Simulation summary

According to optPBE-vdW, Ru2CoAl intermetallic [No. 123] has a calculated band gap of 0.0 eV.
According to DFT (r2SCAN), LaYO2Te [I4mm] (-2.4% biaxial strain in the (001) plane) has a calculated band gap of 2.0 eV.
At the hybrid DFT (HSE06) level, Br3I3Rb2Zr [No. 166] (at 2 GPa) shows a calculated band gap of 2.6 eV.
According to HSE06+D3(BJ), C2H6Cl2SO [No. 4] (at 2 GPa) has a calculated band gap of 3.7 eV.